First-principles data

Compound  Space group  Theory  Result
SrCu2Zn3  Cmcm  r²SCAN  Cu–Zn nearest-neighbor distance 2.47 Å; Sr–Zn nearest-neighbor distance 3.20 Å
Ba3InGa4  C2/m  r²SCAN  shortest Ga–Ga distance 2.61 Å; Ba–Ga nearest-neighbor distance 3.34 Å; Ba–In nearest-neighbor distance 3.59 Å
Mn2V4O9  #15  r²SCAN+U  V–O nearest-neighbor distance 1.87 Å; Mn–O nearest-neighbor distance 2.06 Å
Pd6In5Sn  Cmmm  r²SCAN  Pd–In nearest-neighbor distance 2.82 Å; Pd–Sn nearest-neighbor distance 2.83 Å